Calculated properties

PBEsol+D3 predicts that tetragonal AlCu<sub>2</sub>BSe<sub>4</sub> (I-4, No. 82) has an atomic volume of 18.5 Å³/atom. DFT (PBEsol) predicts that rhombohedral Cr<sub>3</sub>Ti<sub>4</sub>C<sub>2</sub>N<sub>5</sub> (R3m, No. 160) (in the Hf<sub>4</sub>Cr<sub>3</sub>C<sub>2</sub>N<sub>5</sub> lattice) has a magnetic moment per atom of 0.45 μB per atom. DFT (PBEsol) gives InAl3N3P (Cm) a DOS within ~0.2 eV of E<sub>F</sub> of 0.107 states/eV per atom, an isotropic shear modulus μ (Hill approximation) of 38.41 GPa, a Hill-averaged Young's modulus of 100.5 GPa, a Voigt-Reuss-Hill Poisson ratio ν<sub>VRH</sub> of 0.307, an isotropic aggregate V<sub>P</sub> of 6.125 km/s and a transverse elastic wave velocity in the polycrystal of 3.229 km/s. r2SCAN meta-GGA predicts that cubic TiHfYKO<sub>6</sub> (F-43m, No. 216) (in the KLaHfTiO<sub>6</sub> lattice) has a mean nearest-neighbor separation of 2.136 angstrom and an average Y-site bond length (12 nearest neighbors) of 2.831 angstrom. vdW-DF3-opt2 gives trigonal Sn<sub>2</sub>TiIn<sub>3</sub>N<sub>2</sub> (P3m1, No. 156) a DOS within ~0.2 eV of E<sub>F</sub> of 0.447 states/eV per atom. r2SCAN meta-GGA gives cubic Pb<sub>2</sub>HfCaO<sub>6</sub> (F-43m, No. 216) a calculated energy gap of 3.17 eV. DFT-LDA gives trigonal PtSn<sub>2</sub>VSe<sub>8</sub> (P-3m1, No. 164) a DOS within ~0.4 eV of E<sub>F</sub> of 0.366 states/eV per atom, a degree of spin polarisation around E<sub>F</sub> of 51.93 % and a highest spin magnetic moment among all atomic sites of 1.266 Bohr magnetons. DFT (PBEsol) gives cubic Nb<sub>3</sub>Ba<sub>4</sub>LiO<sub>12</sub> (Im-3m, No. 229) (remark: doubtful) a directionally averaged hole effective mass (harmonic mean) of 1.568 m₀. DFT (PBEsol) gives hexagonal TaCr<sub>2</sub>TiC<sub>2</sub> (P6<sub>3</sub>/mmc, No. 194) an atomic volume of 11.1 Å³/atom. HSE06 hybrid DFT gives Cu4AlGa2BS8 (C2) a calculated E<sub>g</sub>^dir of 2.792 eV. r2SCAN meta-GGA gives trigonal Ta<sub>2</sub>Mg<sub>4</sub>O<sub>9</sub> (P3, No. 143) a DOS within ~0.4 eV of E<sub>F</sub> of 0.377 states/eV per atom. HSE06 hybrid DFT gives monoclinic Cu<sub>2</sub>Cd<sub>2</sub>MgO<sub>5</sub> (Cm, No. 8) (remark: not the ground state) an atomic volume of 12.6 Å³/atom. r2SCAN meta-GGA predicts that cubic LaAgRb<sub>2</sub>Cl<sub>6</sub> (Fm-3m, No. 225) (+1.5% equibiaxial strain in (110), other strain components zero) has an E<sub>strained</sub> − E<sub>unstrained</sub> of 1.664 meV/atom and an average in-plane normal stress (+ tensile, − compressive) of 0.672 GPa. DFT (PBEsol) gives Ru3PtAl4 (R-3m) (+0.75% biaxial strain in the (0001) plane) (remark: doubtful: the average over energy may be far from the value at the Fermi level itself, and can even change the other way) a DOS within ~0.2 eV of E<sub>F</sub> of 0.406 states/eV per atom. PBE0 gives rhombohedral Co<sub>3</sub>CaSiGe<sub>3</sub>O<sub>12</sub> (R-3, No. 148) a calculated energy gap of 4.61 eV. HSE06 hybrid DFT gives monoclinic ZnCuS<sub>2</sub>O<sub>8</sub> (C2/m, No. 12) (+0.75% (001) biaxial strain) a distance from oxygen to the furthest atom in its first coordination sphere of 1.486 angstrom and an ε<sub>⊥</sub> (normal to the (001) plane) of -0.572 %.